An O atom (bonded to 2 In and 1 Ga at 1.79 to 2.19 Å) in InGaZnO4 (amorphous, quench rate = 3 K/ps) (defect-free, melt-quenched sample 7) was studied in LAK on r2SCAN geometries (remark: such values missed their lab check; a learned potential made the glass), where its ¹⁷O QCC (C_Q) equals 4.49 MHz.
The reaction [C5H7O2]* + HfCp2Me2 → Me* + [C5H7O2]Hf(C5H5)2Me* (HfCp2Me2 = bis(cyclopentadienyl)dimethylhafnium) at a full inhibitor layer of acetylacetone (enol) (bound by Hacac → C5H7O2* + ½ H2; 2.7 per nm²) on bare (110) face of tungsten (lateral cell area: 1.48 nm²) was studied in r2SCAN+rVV10 (remark: not checked against measurements; an unconfirmed saddle), where its energy of the transition state with respect to the separated reactants equals 1.77 eV and its transition-state energy relative to the adsorbed state equals 2.45 eV.